Calculated properties

Compound & Case & Functional & Remark & Result \\
\hline
Si dangling bond back-bonded to two Si and one O near the HfO₂/Si(001) interface & 0.4 Å into the Si from interface 1, the upper (001) face of Si against HfO2, total charge 0, reaction: Si-H + H2O → Si-OH + H2 & HSE06 & one path at one site in one model; not checked against measurements & activation energy for the reverse reaction, Ea,r 2.06 eV \\
A-type La₂O₃ & pair made of Be substituting for La and a vacancy on the La sublattice (Be_La–V_La), in the lowest form on its migration path & r2SCAN & the pair may not be bound; a rival form or path lies close; an unsure charge correction; not checked against measurements & defect relaxation volume in charge state -4 at EF = E_VBM 0.7 Å3; relaxation volume for q = -4, EF at the CBM -0.5 Å3 \\